Computed values

C8H7BrO2 in P-1, at 6 GPa by rVV10 (remark: without LO-TO splitting) => maximum zone-center phonon frequency (no LO-TO splitting) 3183 1/cm